A neutral Zn antisite on the Au site (next to 1 Zn) in Ba6PtAu2Zn (No. 146) (30-atom simulation cell) was studied in r2SCAN, where its largest displacement of a host atom equals 0.197 angstrom.

ScCuAgAl3 (No. 194) was studied in PBEsol, where its E_form equals -0.27 eV/atom.